{"formula": "α-cristobalite SiO2(101) at a hydroxyl coverage of 4.9 nm⁻² (one OH per silanol Si)", "case": "reaction Y-O-H* + SiH(NMe2)3 → Y-O-SiH(NMe2)2* + HNMe2 (next cycle's ligand exchange; following O-H* + YCp3 → O-Y(C5H5)2* + CpH and then O-Y(C5H5)2* + H2O → O-Y(C5H5)(OH)* + CpH and then O-Y(C5H5)(OH)* + H2O → O-Y(OH)2* + CpH; the grafted Y is bonded to three O and one OH of the surface), 1.63 nm² cell", "xc": "r2SCAN+rVV10", "remark": "not checked against measurements; a surface group had already gained or lost an atom, unlike in the equation; the reference surface relaxed to a lower form; the starting fragment isn't quite the equation's", "ΔE_ads of the pre-reaction complex (negative when bound) [eV]": -1.20, "E_rxn (non-interacting reactants to non-interacting products) [eV]": -0.89, "net energy change from isolated reactants to isolated products at the most favorable site examined [eV]": -1.65, "energy of the adsorbed products relative to the separated reactants, prior to desorption [eV]": -1.20, "gaseous product desorption energy [eV]": 0.31}
{"formula": "CH3 on Al-terminated RuAl(100) with 14.9 F atoms per nm² preadsorbed", "case": "1.07 nm² cell", "xc": "RPBE//rev-vdW-DF2", "remark": "the same calculation in rev-vdW-DF2 missed its lab check on clean surfaces; the surface itself rearranges", "adsorption energy (negative values indicate binding) [eV]": -0.16, "adsorption energy difference from the bare surface (positive if weaker) [eV]": 1.87}
{"formula": "HfO2/Ge(001) interface with a nearby oxygen vacancy", "case": "1.1 Å into the amorphous HfO2 from interface 2, the lower (001) face of Ge against HfO2, at a site bonded to 1 Ge + 1 Hf, Fermi level at the VBM of Ge, against O2 molecules", "xc": "r²SCAN", "remark": "one site in one model; not checked against measurements", "formation energy, charge state -1 [eV]": 4.71}
{"formula": "Al monomer on Pd(100)", "xc": "transition-state theory on r2SCAN+rVV10 with PBEsol's prefactor", "remark": "this method missed its lab check on barriers; the slab's magnetism may be an artefact; the prefactor is assumed, and may be tenfold off", "rate constant kex(25 °C) per path for exchange with a surface atom [s⁻¹]": 580, "rate constant kex(100 °C) per path for exchange with a surface atom [s⁻¹]": 64000, "rate constant kex(250 °C) per path for exchange with a surface atom [s⁻¹]": 1.3e+07, "rate constant kex(400 °C) per path for exchange with a surface atom [s⁻¹]": 2.6e+08}
{"formula": "missing O atom with F added, near the boundary of amorphous Al2O3 on amorphous SiO2", "case": "0.5 Å into the amorphous Al2O3 from interface 2", "xc": "HISS", "remark": "one site in one model; includes a wider rearrangement of the stack; a lower structure may be missing; not checked against measurements", "reaction energy for defect passivation using F2 molecules as source or sink of atoms, Fermi level at the middle of the amorphous Al2O3 band gap (exothermic negative) [eV]": -5.55, "passivation reaction energy with HF as source and 1/2 H2 as by-product, EF at mid-gap of amorphous Al2O3 (negative if exothermic) [eV]": -2.51}
{"formula": "wurtzite GaN", "sg": "P63mc", "case": "F on N's site next to Mg on Ga's site, charge 0, spin 1/2, about C1 symmetry, nucleus: F with 1 Mg at 1.99 Å and 2 Ga at 2.02 to 2.03 Å, part of the defect, 2.69 Å from the atom with the most spin", "xc": "PBEsol on HSE06 geometries", "remark": "this charge is never the stable one; in a test radical the isotropic part was over 25% off the all-electron value", "isotropic ¹⁹F hyperfine coupling constant [MHz]": 1138, "axial component b of the fluorine-19 hyperfine interaction (A∥ = a_iso + 2b) [MHz]": 84.0}
{"formula": "reaction Ru(CH2CHCHCH2)(PhEt)* → Ru(PhEt)* + CH2CHCHCH2* on Ru(10-15) precovered with 5.9 NH per nm²", "case": "1.69 nm² cell, PhEt: ethylbenzene", "xc": "rev-vdW-DF2", "remark": "this method missed its lab check on clean surfaces' barriers; the layer rearranges into a higher form than its reference, and a lower one may exist; the search may have missed a lower arrangement of the layer", "activation barrier relative to the adsorbed reactant [eV]": 0.49, "TS energy vs. gas-phase reactant [eV]": -2.38}
{"formula": "amorphous ternary oxide containing indium and zinc in a mole ratio of 5 to 1", "case": "In atom (with a share of the trapped electrons; neighbours O at 2.06, 2.21, 2.22 and 2.24 Å; nearest metal In at 3.01 Å; 1.94 Å from the defect) at an O vacancy (charge 0; the missing O was bonded to 3 In; nearest metals In at 1.8 Å, In at 1.9 Å, In at 2.4 Å, Zn at 3.0 Å and In at 3.8 Å)", "xc": "LAK on r2SCAN geometries", "remark": "such values missed their lab check, which had only other elements; a learned potential made the glass", "¹¹⁵In C_Q [MHz]": -136, "ηQ": 0.78}
{"formula": "palladium silicide", "sg": "P-62m, No. 189", "case": "vacancy-mediated Cr diffusion, on Pd's site, paired with a vacancy of Pd", "xc": "r²SCAN", "remark": "not checked against measurements", "solute–vacancy binding energy (positive = attractive) [eV]": 0.01}
{"formula": "the gas-phase protolysis CrO2Cl2 + HN(CH3)2 → CrO2(N(CH3)2)Cl + HCl", "xc": "transition-state theory with Eckart tunneling on PBE0-D3(BJ)//ωB97X-D3(BJ)", "remark": "the same calculation in ωB97M-V missed its lab check on rates", "common logarithm of the high-pressure limiting rate coefficient in cm³ molecule⁻¹ s⁻¹ at 100 °C": -17.7, "common logarithm of the high-pressure limiting rate coefficient in cm³ molecule⁻¹ s⁻¹ at 200 °C": -17.0, "common logarithm of the high-pressure limiting rate coefficient in cm³ molecule⁻¹ s⁻¹ at 300 °C": -16.5, "common logarithm of the high-pressure limiting rate coefficient in cm³ molecule⁻¹ s⁻¹ at 400 °C": -16.2}
{"formula": "gaseous InCpMe2", "case": "name: (cyclopentadienyl)dimethylindium", "xc": "G0W0@ωB97X-D3(BJ)//ωB97X-D3(BJ)", "remark": "not checked against measurements", "binding energy of occupied level 8 counted down from the HOMO, degenerate levels counted once [eV]": 17.0, "binding energy of occupied level 9 counted down from the HOMO, degenerate levels counted once [eV]": 17.6, "binding energy of occupied level 10 counted down from the HOMO, degenerate levels counted once [eV]": 21.5, "binding energy of occupied level 11 counted down from the HOMO, degenerate levels counted once [eV]": 21.9, "binding energy of occupied level 12 counted down from the HOMO, degenerate levels counted once [eV]": 23.9, "binding energy of occupied level 13 counted down from the HOMO, degenerate levels counted once [eV]": 24.0}
{"formula": "reactant adduct of the vapor-phase abstraction step Ta(CH3)3Cl2 + Cl → Ta(CH2)(CH3)2Cl2 + HCl", "case": "doublet", "xc": "PBE0-D3(BJ)//ωB97X-D3(BJ)", "remark": "not checked against measurements", "ΔH(298 K) relative to separated reactants [kJ mol⁻¹]": -40.1}